Computed values

monoclinic lutetium oxide LuO2 (C2/m, monoclinic), (010) surface plane, 7.1 Å film
functional: DFT (r2SCAN)
E_surf: 1.6 J m⁻²

tetragonal intermetallic Zr5VRu4 (P4/mmm, tetragonal), (110) surface plane, 9.1 Å film
functional: DFT (PBEsol)
remark: doubtful
E_surf: 2.2 J m⁻²